Computed values

Crystal, Symmetry, System, Theory, Remark, Result
NiAl, Pm3̄m, "in tension along [211], other stresses relaxed", PBEsol, the same calculation in r2SCAN missed its lab check, ideal tensile strength σ_ideal at the first Cauchy stress maximum 16.3 GPa
TaAl₃, I4/mmm, "D022 structure, in tension along [001], other stresses relaxed", r2SCAN, this method missed its lab check; in r2SCAN an instability sets in before the peak, ideal tensile strength σ_ideal at the first Cauchy stress maximum 33.3 GPa; normalised ideal strength σ_id/E 0.117
BN, F4̄3m, "in tension along [110], other stresses relaxed", r2SCAN, this method missed its lab check; in r2SCAN an instability sets in before the peak, ideal tensile strength σ_ideal at the first Cauchy stress maximum 86.2 GPa; normalised ideal strength σ_id/E 0.093
Si, Fd3̄m, "ordered alloy formed by replacing 1 out of every 8 Si atoms with B, neutral Si7B cell of symmetry P-43m, in tension along [111], other stresses relaxed", RPBE, not checked against measurements; earlier instabilities weren't tested, ideal tensile strength σ_ideal at the first Cauchy stress maximum 20.6 GPa; engineering tensile strain at peak stress 17.5 %; ideal tensile strength change (σ_alloy − σ_host)/σ_host 11.9 %
GaAs, F4̄3m, "ordered alloy formed by replacing 1 out of every 8 Ga atoms with Zn, neutral Ga7ZnAs8 cell of symmetry F-43m, in tension along [111], other stresses relaxed", PBEsol, not checked against measurements; earlier instabilities weren't tested, ideal tensile strength σ_ideal at the first Cauchy stress maximum 13.1 GPa; engineering tensile strain at peak stress 17.5 %; ideal tensile strength change (σ_alloy − σ_host)/σ_host 2.0 %
Ir, Fm-3m, "under a constant hydrostatic tension of 2 GPa, in tension along [100], other stresses relaxed, stress and strain counted from the hydrostatic state", RPBE, not checked against measurements; in r2SCAN an instability sets in before the peak, ideal tensile strength σ_ideal at the first Cauchy stress maximum 43.8 GPa; engineering tensile strain at peak stress 22.5 %
AlN, P6₃mc, "wurtzite structure, in tension along [2-1-10], other stresses relaxed", RPBE, the same calculation in r2SCAN missed its lab check, ideal tensile strength σ_ideal at the first Cauchy stress maximum 34.5 GPa
Ge, Fd3̄m, "in tension along [100], other stresses relaxed", HSE06 on r2SCAN geometries, "the same calculation in r2SCAN missed its lab check; a rough estimate, from a coarse k-mesh", ideal tensile strength estimated at the r2SCAN peak strain 18.8 GPa
Al₂O₃, R3̄c, "corundum-type structure, in tension along [2-1-10], other stresses relaxed", r2SCAN, this method missed its lab check; in r2SCAN an instability sets in before the peak, ideal tensile strength σ_ideal at the first Cauchy stress maximum 42.2 GPa; normalised ideal strength σ_id/E 0.097
RuAl, Pm3̄m, "in tension along [111], other stresses relaxed", r2SCAN, "this method missed its lab check; run without spin, though a magnetic state lies lower at the highest stress; in r2SCAN an instability sets in before the peak", ideal tensile strength σ_ideal at the first Cauchy stress maximum 24.7 GPa; normalised ideal strength σ_id/E 0.074
Re substituting for Mo at the Σ5 (310)[001] symmetric tilt grain boundary in bcc Mo, -, "one Re atom per 0.31 nm² of boundary, pulled along its normal at 0 K with the lateral lattice held, 52-site bicrystal 5.2 Å across at its narrowest with boundaries 13 Å apart", r2SCAN, not checked against measurements; usually a few % past an instability, ideal tensile strength (maximum normal stress) 27.8 GPa
Al, Fm3̄m, "under a constant hydrostatic pressure of 8 GPa, in tension along [100], other stresses relaxed, stress and strain counted from the hydrostatic state", PBEsol, not checked against measurements; in r2SCAN an instability sets in before the peak, ideal tensile strength σ_ideal at the first Cauchy stress maximum 21.2 GPa; engineering tensile strain at peak stress 40 %
CdTe, F4̄3m, "in tension along [111], other stresses relaxed", HSE06 on r2SCAN geometries, the same calculation in r2SCAN missed its lab check, ideal tensile strength estimated at the r2SCAN peak strain 6.23 GPa
Σ3 (111)[1-10] symmetric tilt grain boundary in fcc Rh, -, "pulled along its normal at 0 K with the lateral lattice held, 12-site bicrystal 2.7 Å across at its narrowest with boundaries 13 Å apart, 450 eV cutoff", RPBE, not checked against measurements; usually a few % past an instability, ideal tensile strength (maximum normal stress) 32.9 GPa
In, I4/mmm, "body-centred tetragonal structure, in tension along [100], other stresses relaxed", PBEsol, "the same calculation in r2SCAN missed its lab check; in r2SCAN the structure is unstable, or nearly so, even before it's strained; so low a stress is rough, and there may be a later peak; the structure may change to another form before the highest stress; the functionals may not fail in the same way; earlier instabilities weren't tested; the crystal gives way abruptly", ideal tensile strength σ_ideal at the first Cauchy stress maximum 0.17 GPa
SrTiO₃, Pm3̄m, "cubic perovskite structure, in tension along [100], other stresses relaxed", r2SCAN, "this method missed its lab check; in r2SCAN the structure is unstable, or nearly so, even before it's strained; earlier instabilities weren't tested", ideal tensile strength σ_ideal at the first Cauchy stress maximum 24.6 GPa
GaN, P6₃mc, "ordered alloy formed by replacing 1 out of every 6 Ga atoms with Sc, wurtzite structure, neutral Ga5ScN6 cell of symmetry P31m, in tension along [0001], other stresses relaxed", RPBE, not checked against measurements; earlier instabilities weren't tested, ideal tensile strength σ_ideal at the first Cauchy stress maximum 22.9 GPa; engineering tensile strain at peak stress 12.5 %; ideal tensile strength change (σ_alloy − σ_host)/σ_host -12.2 %
Ni substituting for W at the Σ7 (321)[-111] symmetric tilt grain boundary in bcc W, -, "one Ni atom per 0.38 nm² of boundary, pulled along its normal at 0 K with the lateral lattice held, 60-site bicrystal 5.5 Å across at its narrowest with boundaries 13 Å apart", r2SCAN, not checked against measurements; usually a few % past an instability, ideal tensile strength (maximum normal stress) 32.6 GPa
MoS₂, P6₃/mmc, "2H polytype, in tension along [2-1-10], other stresses relaxed", HSE06 on r2SCAN+rVV10 geometries, the same calculation in r2SCAN+rVV10 missed its lab check; the structure may change to another form before the highest stress, ideal tensile strength (estimated at r2SCAN+rVV10's peak strain) 19.3 GPa
GeTe, R3m, "polar rhombohedral structure, in tension along [10-10], other stresses relaxed", r2SCAN, this method missed its lab check; the functionals may not fail in the same way; the crystal gives way abruptly, ideal tensile strength σ_ideal at the first Cauchy stress maximum 1.09 GPa
Ta, Im3̄m, "in tension along [111], other stresses relaxed", PBEsol, the same calculation in r2SCAN missed its lab check; in r2SCAN an instability sets in before the peak, ideal tensile strength σ_ideal at the first Cauchy stress maximum 30.2 GPa
C, Fd3̄m, "under a constant hydrostatic tension of 2 GPa, in tension along [100], other stresses relaxed, stress and strain counted from the hydrostatic state", HSE06 on r2SCAN geometries, not checked against measurements, ideal tensile strength estimated at the r2SCAN peak strain 223.3 GPa
InP, F4̄3m, "under a constant hydrostatic pressure of 4 GPa, in tension along [100], other stresses relaxed, stress and strain counted from the hydrostatic state", r2SCAN, not checked against measurements; in r2SCAN an instability sets in before the peak, ideal tensile strength σ_ideal at the first Cauchy stress maximum 23.0 GPa; engineering tensile strain at peak stress 32.5 %
SiO₂, P3₁21, "α-quartz structure, in tension along [10-1-1], other stresses relaxed", PBEsol, "the same calculation in r2SCAN missed its lab check; the functionals may not fail in the same way; the indices depend on the axes' setting, which may be turned 180° about c from the usual one", ideal tensile strength σ_ideal at the first Cauchy stress maximum 3.83 GPa
Σ3 (111)[1-10] symmetric tilt grain boundary in fcc Cu, -, "pulled along its normal at 0 K with the lateral lattice held, 12-site bicrystal 2.5 Å across at its narrowest with boundaries 12 Å apart, 450 eV cutoff", PBEsol, not checked against measurements; usually a few % past an instability, ideal tensile strength (maximum normal stress) 26.0 GPa
CoSi₂, Fm3̄m, "fluorite-type structure, under a constant hydrostatic tension of 2 GPa, in tension along [100], other stresses relaxed, stress and strain counted from the hydrostatic state", r2SCAN, "not checked against measurements; run without spin, though a magnetic state lies lower at the highest stress; in r2SCAN an instability sets in before the peak", ideal tensile strength σ_ideal at the first Cauchy stress maximum 40.5 GPa; engineering tensile strain at peak stress 55 %
Ga₂O₃, C2/m, "β-gallia-type structure, axes b < c < a, β = 104°, in tension along [101], other stresses relaxed", r2SCAN, this method missed its lab check, ideal tensile strength σ_ideal at the first Cauchy stress maximum 12.6 GPa; normalised ideal strength σ_id/E 0.084
Co, P63/mmc, "under a constant hydrostatic tension of 2 GPa, in tension along [2-1-10], other stresses relaxed, stress and strain counted from the hydrostatic state", PBEsol, not checked against measurements; the functionals may not fail in the same way, ideal tensile strength σ_ideal at the first Cauchy stress maximum 12.8 GPa; engineering tensile strain at peak stress 8.4 %
MoSi₂, I4/mmm, "C11b structure, under a constant hydrostatic pressure of 8 GPa, in tension along [100], other stresses relaxed, stress and strain counted from the hydrostatic state", PBEsol, not checked against measurements; in r2SCAN an instability sets in before the peak, ideal tensile strength σ_ideal at the first Cauchy stress maximum 40.1 GPa; engineering tensile strain at peak stress 15 %
HfO₂, P2₁/c, "baddeleyite structure, axes a < b < c, β = 100°, in tension along [001], other stresses relaxed", PBEsol, the same calculation in r2SCAN missed its lab check, ideal tensile strength σ_ideal at the first Cauchy stress maximum 18.8 GPa
TiSi₂, Fddd, "C54 structure, axes b < a < c, in tension along [110], other stresses relaxed", RPBE, the same calculation in r2SCAN missed its lab check, ideal tensile strength σ_ideal at the first Cauchy stress maximum 21.4 GPa
AlAs, F4̄3m, "in tension along [110], other stresses relaxed", RPBE, the same calculation in r2SCAN missed its lab check, ideal tensile strength σ_ideal at the first Cauchy stress maximum 13.2 GPa